Computed values

AgRhF5 in C2/c, No. 15; r2SCAN (remark: has imaginary modes; without LO-TO splitting); highest zone-center phonon: 598 cm-1
MgCoFe4O8 in R3m, No. 160; r2SCAN+U (remark: without LO-TO splitting); highest zone-center phonon: 679 cm-1